Calculated properties

Task: estimate the HSE06 result for CsMn2PuCl8 (R-3).
Answer: sizes of the largest moments within atomic spheres (Pu) 4.72 μB and sizes of the largest moments within atomic spheres (Mn) 4.28 μB

Q: What does HSE06 give for C16H26Cu2N4O12 (P-1)?
A: The sizes of the largest moments within atomic spheres (Cu) is 0.76 μB.

Q: What does HSE06 give for Rb8Rh3O8 (C2/m)?
A: The sizes of the largest moments within atomic spheres (Rh) is 0.75 μB and the sizes of the largest moments within atomic spheres (O) is 0.16 μB.

Q: What does HSE06 give for chromium(V) fluoride (Pbcm)?
A: The sizes of the largest moments within atomic spheres (Cr) is 0.84 μB.